DFT-r2SCAN run on CaV2O6 (C2/m) finished: electronic part of the relative permittivity at the r²SCAN level = 4.67
DFT-HSE06 run on B2SeS (P2_13, #198) finished: magnetization M = 0.00 μB per atom
DFT-r2SCAN run on WP (P-6m2) finished: B_0 = 255 GPa
DFT-HSE06 run on ZnGa2GeP4 (I-42m, #121) finished: computed lowest direct bandgap = 2.17 eV, ρ = 4.11 g/cm3, signed distance to the hull of all other phases (positive above) = 2 meV atom⁻¹
anisotropic Eliashberg theory in r2SCAN run on Nd3Th (Pm-3m, #221) finished: T_c (anisotropic Eliashberg, r2SCAN) = 7.2 K
DFT-r2SCAN run on In6GaSnO12 (R-3, #148) finished: magnetization M = 0.00 μB per atom
DFT-PBEsol run on Ba2SbO4 (I4/mmm, #139) finished: B_0 = 106 GPa
DFT-r2SCAN run on Co3GeSi5 (P3m1) finished: width of the spectral range with hyperbolic behavior = 0.00 eV, chroma = 12, perceptual lightness L* = 60, colour coordinate a* = 3, b* = -12, lowest plasma energy ħω_p over all polarisations = 5.65 eV